{"compound": "O vacancy–La complex (2 La in place of 2 neighbouring Hf) near the interface between monoclinic HfO₂(001) and amorphous SiO₂", "system": "interface 1, 0.2 Å deep in the monoclinic HfO₂", "method": "HSE06 hybrid DFT", "remark": "one site in one model; shallow levels aren't counted; the defect moves or rebonds away from this site", "favoured charge state with the Fermi level at the valence band edge of monoclinic HfO₂ [e]": 0.00, "equilibrium charge state q for EF at the monoclinic HfO₂ CBM [e]": -2}
{"compound": "polar Pca2₁ phase of HfO₂ with 6.25 cat.% Sn", "system": "one Hf₃₀Sn₂O₆₄ quasi-random supercell as a single-domain (001) film, equibiaxial strain of 0%, Voigt axes set with 1 on the long axis and 3 on the polarization vector counted from the fluorite structure", "method": "DFT-LDA", "remark": "not checked against measurements", "C44 [GPa]": 96, "C55 [GPa]": 97, "C66 [GPa]": 141}
{"compound": "C_Si defect near the polar-face SiO₂/4H-SiC interface", "system": "2.3 Å into the amorphous SiO2 from interface 2, the C face, (000-1), of 4H-SiC against SiO2, at a site bonded to 4 O, Fermi level at the VBM of 4H-SiC, against graphite and Si", "method": "r2SCAN meta-GGA", "remark": "one site in one model; not checked against measurements", "defect formation energy in charge state +1 [eV]": 8.00}
{"compound": "amorphous In-Ga oxide (In:Ga = 1:5)", "system": "O atom (neighbours Ga at 1.85 Å (which has 4 O), Ga at 1.90 Å (5 O), In at 2.10 Å (6 O); 2.37 Å from the defect) at an O vacancy (charge +2; the missing O was bonded to 1 In and 2 Ga; nearest metals In at 2.3 Å, Ga at 2.5 Å, Ga at 2.9 Å, Ga at 3.1 Å and Ga at 3.3 Å), 1 eV broadening, energy scale calibrated to ZnO's measured peak", "method": "r2SCAN with a full core hole", "remark": "such values missed their lab check; a learned potential made the glass; includes a lasting rearrangement of the glass", "oxygen K-edge XAS onset (0.25 Mb cross-section threshold) [eV]": 532.11, "O K-edge absorption centroid position in the 528–548 eV window [eV]": 539.01, "O K-edge XAS peak position (1st of 5 peaks) [eV]": 533.6, "photon energy of O K-edge absorption peak 2 of 5 [eV]": 535.1, "O K-edge XANES peak position (peak 3 of 5) [eV]": 537.4, "O K-edge XANES peak energy (peak 4 of 5) [eV]": 541.1}
{"compound": "indium phosphide", "system": "tin on the indium site complexed with a hydrogen interstitial, charge 0, atom: P with 1 H at 1.44 Å, 3 In at 2.55 Å and 1 Sn at 3.11 Å, 1.4 Å from the defect", "method": "PBEsol ΔSCF on r2SCAN geometries", "remark": "such values missed their lab check, which had only other elements; one k-point can split like atoms by about 0.3 eV", "P 2p core-level shift relative to the perfect crystal [eV]": 0.21}
{"compound": "non-crystalline In-Zn oxide of metal composition In:Zn = 1:2", "system": "Zn atom (bonded to 4 O; 3.33 Å from the defect) at an O vacancy (charge +2; the missing O was bonded to 2 In and 2 Zn; nearest metals In at 2.4 Å, In at 2.4 Å, Zn at 2.5 Å, Zn at 2.5 Å and Zn at 2.8 Å)", "method": "r2SCAN meta-GGA", "remark": "not checked against measurements; a learned potential made the glass; includes a lasting rearrangement of the glass; without the cell's charged background, about 0.2 eV higher per unit of positive charge; with the core hole its sign may differ", "Zn 1s binding energy shift in the initial-state approximation, relative to the Zn mean in the pristine film [eV]": -0.08, "initial-state ΔBE(Zn 1s) vs. the same atom without the defect [eV]": -0.12}
{"compound": "zinc blende GeSi", "system": "gallium on the silicon site complexed with phosphorus on the germanium site, atomically ordered alloy, C_3v-symmetric defect with q = 0", "method": "RPBE at r2SCAN's lattice", "⟨d(P–Si)⟩ (defect P, 3 neighbors, 64-site cell, 1 k-point) [angstrom]": 2.329}
{"compound": "reconstructed clean C54-TiSi₂(001) after adsorption of 30.6 F per nm²", "system": "reaction F(g) → F(surface), cell area 1.57 nm²", "method": "r2SCAN+rVV10", "remark": "not checked against measurements; a rebuilt layer, which a real surface needn't reach", "avg. reaction energy, zero to current coverage [eV]": -5.11}
{"compound": "SiO2 on Si0.5Ge0.5(001) strained to Si", "system": "Si dangling bond (backed by two Si and one Ge, a centre of the Pb family) with added H near the interface, 0.9 Å into the Si0.5Ge0.5 from interface 1", "method": "r2SCAN meta-GGA", "remark": "one site in one model; this method missed its lab check", "Si–H separation at charge state 0 [angstrom]": 1.490, "harmonic-approximation Si-H stretch wavenumber ν̃ at q = 0 [cm-1]": 2179, "anharmonic silicon-hydrogen stretching wavenumber, charge 0 [cm-1]": 2112, "harmonic Si–²H stretching frequency, charge state 0 [cm-1]": 1568, "anharmonic Si-D stretch wavenumber at charge state 0 [cm-1]": 1533}
{"compound": "Ir interstitial in a-Na₂Si₂O₅", "system": "lowest-energy site per supercell, averaged over supercells", "method": "DD-PBE0 on r2SCAN geometries", "remark": "not checked against measurements; a learned potential made the glass", "E(+/0) - E_VBM [eV]": 5.35, "acceptor ionization energy (0/-) [eV]": 5.55}
{"compound": "silicon", "system": "iodine at a substitutional site, net charge +1 e", "method": "PBEsol (partly with r2SCAN force constants) + T-matrix", "remark": "not checked against measurements; rough, as its electronic state depends on the k-points", "f_res,min from the phonon scattering phase shifts, sharp or broad resonance [THz]": 1.9}
{"compound": "zirconium carbide", "space_group": "Fm3̄m", "system": "O trapped at a vacancy of C, O neighboring 6 Zr, incl. C vacancy formation, μ_O from O₂(g), μ_C from pure C", "method": "PBEsol on rescaled r2SCAN geometries", "remark": "not checked against measurements", "E_sol (no ZPE) [eV]": -4.56, "solution energy including r2SCAN zero-point energy [eV]": -4.54}
{"compound": "fluorinated monoclinic HfO₂(1̄11) surface with 18.3 F atoms per nm²", "system": "one impact of a neutral 75 eV Ar atom, θ = 0° from the surface normal, impact parameter b = 1.14 Å (F, height 1.0 Å) and 1.30 Å (Hf, depth 0.5 Å), T_slab = 0 K, depth = 0 at the topmost host atom, negative above", "method": "r2SCAN molecular dynamics", "remark": "one trajectory, not a mean", "E_kin,slab(t = 22.3 fs) [eV]": 11.55, "E_kin,slab(t = 23.3 fs) [eV]": 11.65, "E_kin,slab(t = 102.3 fs) [eV]": 22.33, "E_kin,slab(t = 356.9 fs) [eV]": 18.50, "E_kin,slab(t = 578.7 fs) [eV]": 14.77, "E_kin,slab(t = 806.3 fs) [eV]": 13.87}
{"compound": "α-cristobalite SiO2(101) with 4.9 single silanols per nm²", "system": "reaction O-Sn(OMe)3* + NH3 → O-Sn(NH2)(OMe)2* + MeOH (co-reactant's ligand exchange; following O-H* + Sn(OMe)4 → O-Sn(OMe)3* + MeOH; the grafted Sn is bonded to one O and one OH of the surface), 1.63 nm² cell", "method": "r2SCAN+rVV10", "newly formed Sn–N bond distance in the final state [angstrom]": 2.01, "newly formed H–O bond distance in the final state [angstrom]": 0.99}
{"compound": "missing O atom with added F near the SiO₂/Si(001) interface (model 3)", "system": "1.8 Å deep in a-SiO₂, measured from interface 1", "method": "r2SCAN meta-GGA", "remark": "one site in one model; shallow levels aren't counted; its depth differs with its charge", "stable defect charge at EF − EV = 0, with EV that of Si [e]": 1, "stable charge q with the Fermi energy at the bottom of the Si conduction band [e]": 0.00}
{"compound": "cyclo[C(CH₂O)CHCHCHCH](ads) + O(ads) → cyclo[C(CHO)CHCHCHCH](ads) + OH(ads) on Pt(111)", "method": "harmonic transition-state theory on rev-vdW-DF2", "remark": "this method missed its lab check on barriers", "log10 of the forward rate constant in s⁻¹ at 200 °C, per site at unit coverages": 2.0, "log10 of the forward rate constant in s⁻¹ at 300 °C, per site at unit coverages": 4.0, "log10 of the forward rate constant in s⁻¹ at 400 °C, per site at unit coverages": 5.4, "common logarithm of the rate constant of the back reaction in s⁻¹ per site, at 300 °C and unit coverages": -0.8}
{"compound": "lone vanadium atom on a free-standing one-layer 1H-MoTe₂ membrane with one missing Te atom in the top face", "method": "r2SCAN+rVV10", "remark": "not checked against measurements; the top is a crossing of two electronic states; from below, a trap on the path costs more to leave; assumes that the spin changes freely; leaving the opening costs more", "activation energy for passing through the sheet from above, starting from the landing site [eV]": 2.38, "Eb(bottom→top) through the sheet, referenced to the landing site [eV]": 0.17}
{"compound": "non-crystalline In-Ga oxide of metal composition In:Ga = 1:2", "system": "O atom (bonded to 1 In and 2 Ga; 2.94 Å from the defect) at interstitial H (charge -1; as H on metal; nearest metals In at 1.8 Å, In at 1.9 Å, Ga at 2.6 Å, Ga at 3.0 Å and Ga at 3.1 Å)", "method": "HSE06 on r2SCAN geometries", "remark": "such values missed their lab check; a learned potential made the glass; usually not the lowest form at this charge; includes a lasting rearrangement of the glass", "¹⁷O quadrupolar coupling constant C_Q [MHz]": 5.71}
{"compound": "aluminum nitride", "system": "silver on the aluminum site, defect conc. 1E20/cm3, q = +1, 3 unpaired e⁻, excl. free-carrier scattering", "method": "r2SCAN + T-matrix and Boltzmann transport", "remark": "this method missed its lab check on dopants that give free carriers; the defect's scattering is probably a little low; leaves out scattering by the defect's spin or reorientation", "average phonon-defect scattering rate at 2 THz [ns⁻¹]": 4.1, "average phonon-defect scattering rate at 3 THz [ns⁻¹]": 270, "average phonon-defect scattering rate at 4 THz [ns⁻¹]": 170, "average phonon-defect scattering rate at 6 THz [ns⁻¹]": 62, "average phonon-defect scattering rate at 8 THz [ns⁻¹]": 100, "average phonon-defect scattering rate at 12 THz [ns⁻¹]": 150}
{"compound": "isolated Pb adatom on Rh(110)", "method": "transition-state theory on r2SCAN+rVV10 with PBEsol's prefactor", "remark": "this method missed its lab check on barriers; the slab's magnetism may be an artefact", "hopping rate per path in the second easiest direction at 25 °C [s⁻¹]": 3.7e-07, "hopping rate per path in the second easiest direction at 100 °C [s⁻¹]": 0.0020, "hopping rate per path in the second easiest direction at 250 °C [s⁻¹]": 36, "hopping rate per path in the second easiest direction at 400 °C [s⁻¹]": 8200}
{"compound": "atomic N adsorbed on Sc/Si-terminated ScSi(010) (axes c < a < b)", "method": "rev-vdW-DF2", "remark": "this method missed its lab check; a site beneath the surface is lower", "formation energy relative to NH₃(g) and H₂(g) [eV]": -0.11}
{"compound": "clean (0001) surface of cobalt", "system": "Cl atom (bonded to Ti, and to 2 Co of the surface; one of 2 alike) of intact adsorbed TiCl4, θ = 1.19 nm⁻²", "method": "PBEsol ΔSCF on r2SCAN+rVV10 geometries", "remark": "its lab check passed, but had no case like this", "Cl 2p3/2 BE (vs. EF, one-point calibration to experiment) [eV]": 198.96}
{"compound": "β-gallium oxide", "space_group": "C2/m", "system": "beryllium on the gallium site complexed with titanium on the gallium site, charge +1, spin 1/2, on the Ga site with 4 O at a mean 1.84 Å and the Ga site with 6 O at a mean 2.00 Å, about Cs symmetry, nucleus: O with 1 Be at 1.92 Å and 2 Ga at 2.10 Å, with the most spin", "method": "r2SCAN on HSE06 geometries", "remark": "in a test radical the isotropic part was over 25% off the all-electron value", "a_iso(¹⁷O) [MHz]": -102, "anisotropic part b of the ¹⁷O hyperfine interaction (A∥ = a_iso + 2b) [MHz]": -123}
{"compound": "titanium aluminide", "space_group": "P4/mmm", "system": "L1_0 structure, uniaxial compression along [100], other stresses relaxed", "method": "DFT (PBEsol)", "true stress in compression at 12% strain [GPa]": 9.69, "true stress in compression at 14% strain [GPa]": 10.1, "true stress in compression at 16% strain [GPa]": 9.94, "true stress in compression at 18% strain [GPa]": 8.16}
{"compound": "•N≡Al3 dangling bond with an added F, near the interface of Al₂O₃ on Al₀.₂₅Ga₀.₇₅N(0001)", "system": "N-face Al₀.₂₅Ga₀.₇₅N(0001̄)/Al₂O₃, interface no. 2, 1.3 Å on the Al₀.₂₅Ga₀.₇₅N side", "method": "r2SCAN meta-GGA", "remark": "one site in one model; shallow levels aren't counted; a lower structure may be missing; the passivant doesn't stay bonded at the defect; the defect moves or rebonds away from this site", "stable defect charge at EF − EV = 0, with EV that of Al₀.₂₅Ga₀.₇₅N [e]": 0.00, "stable charge q at the Al₀.₂₅Ga₀.₇₅N conduction-band edge Fermi level position [e]": -2}
{"compound": "gallium arsenide", "system": "oxygen on the arsenic site complexed with a hydrogen interstitial, charge +2, Cs symmetry, local vibrational mode: the 2nd highest of 5, a bend or wag of H across its bond to O", "method": "PBEsol at r2SCAN's lattice", "harmonic mode frequency ω (64-site supercell, Brillouin zone sampled at one point) [cm-1]": 986}
{"compound": "CH₃O on Ru(101̄5) precovered with 1.8 ethylbenzene molecules per nm²", "system": "1.69 nm² cell, PhEt: ethylbenzene", "method": "rev-vdW-DF2", "nearest-neighbour O_ads–Ru_surf distance [angstrom]": 2.09, "d(C–H) in the adsorbate [angstrom]": 1.10, "d(C–O) in the adsorbate [angstrom]": 1.43}
{"compound": "amorphous Ga-Zn oxide (Ga:Zn = 1:1)", "system": "O atom (bonded to 4 Zn; 2.98 Å from the defect) at an O vacancy holding one H (charge +1; as H on metal; the missing O was bonded to 1 Ga and 3 Zn; nearest metals Ga at 1.9 Å, Zn at 2.1 Å, Zn at 2.7 Å, Ga at 2.8 Å and Zn at 3.1 Å)", "method": "r2SCAN meta-GGA", "remark": "not checked against measurements; a learned potential made the glass; without the cell's charged background, about 0.2 eV higher per unit of positive charge; with the core hole its sign may differ", "O 1s binding energy shift in the initial-state approximation, relative to the O mean in the pristine film [eV]": 0.62, "initial-state ΔBE(O 1s) vs. the same atom without the defect [eV]": 0.19}
{"compound": "reaction Al(N(CH3)2)3* → Al(N(CH3)2)2* + N(CH3)2* on Al/Ni-terminated NiAl(110) precovered with 2.4 Me-amd per nm²", "system": "1.64 nm² cell, Me-amd: N,N'-dimethylacetamidinate", "method": "RPBE//rev-vdW-DF2", "remark": "the saddle has no imaginary mode on a rigid slab; any barrier to entering the layer is left out", "apparent activation barrier, referenced to the gas-phase reactant [eV]": 3.64}
{"compound": "interfacial diffusion of Pt along the N-terminated Cu(111)–TiN(111) coincidence boundary", "system": "4:3 surface unit cells, twist angle 30°, in-plane strain in TiN of -2.4% and -2.4%", "method": "DFT (PBEsol)", "remark": "the same calculation in r2SCAN missed its lab check; an idealized interface", "solute segregation energy from the preferred site in bulk copper (negative for binding) [eV]": -0.01}
{"compound": "gas-phase protolysis YCp3 + HI → YCp2I + CpH", "method": "PBE0-D3(BJ)//ωB97X-D3(BJ)", "remark": "the same calculation in ωB97M-V missed its lab check on activation energies", "singlet TS enthalpy relative to isolated reactants (T = 298 K) [kJ mol⁻¹]": -16.6}
{"compound": "germanium", "system": "sulfur at a substitutional site complexed with tin at a substitutional site, N↑ − N↓ equivalent to 0 μB at q = +2 and 1 μB at q = +1", "method": "r2SCAN + one-dimensional multiphonon theory with HSE06 coupling", "remark": "depends on the cell's size; other routes probably dominate; such values missed their lab check badly, and real capture can be far faster", "direct nonradiative multiphonon hole capture cross section at T = 300 K, initial charge state +1 [cm²]": 3.8e-17}